First-principles data

Compound; Symmetry; Case; Functional; Change of the cell's net moment with one He atom added [μB]
Y3Pt4; R-3; He_i; DFT-r2SCAN; 0.00